First-principles data

Calculations on monoclinic AlLiSi2O6 (C2/c) with r²SCAN (remark: without LO-TO splitting) yield a top zone-centre optical mode of 1108 cm^-1.